Sc₂Pd₃Ag₄ (space group #12) by DFT-r2SCAN => ratio of absorption cross-section to particle volume for a small sphere suspended in water at wavelengths of 400 to 700 nm 14 μm²/μm³, ratio of absorption cross-section to particle volume for a small sphere suspended in water at wavelengths of 700 to 1350 nm 8.3 μm²/μm³
Ca₇Mg₆Si₁₄ (space group #191) by DFT-r2SCAN => ratio of absorption cross-section to particle volume for a small sphere suspended in water at wavelengths of 400 to 700 nm 11 μm²/μm³, ratio of absorption cross-section to particle volume for a small sphere suspended in water at wavelengths of 700 to 1350 nm 6.0 μm²/μm³
CaMg₈Ga₄ (space group #139) by DFT-r2SCAN => ratio of absorption cross-section to particle volume for a small sphere suspended in water at wavelengths of 400 to 700 nm 9.6 μm²/μm³, ratio of absorption cross-section to particle volume for a small sphere suspended in water at wavelengths of 700 to 1350 nm 2.2 μm²/μm³
ZrTaAl₄ (space group #216) by DFT-r2SCAN => ratio of absorption cross-section to particle volume for a small sphere suspended in water at wavelengths of 400 to 700 nm 11 μm²/μm³, ratio of absorption cross-section to particle volume for a small sphere suspended in water at wavelengths of 700 to 1350 nm 5.7 μm²/μm³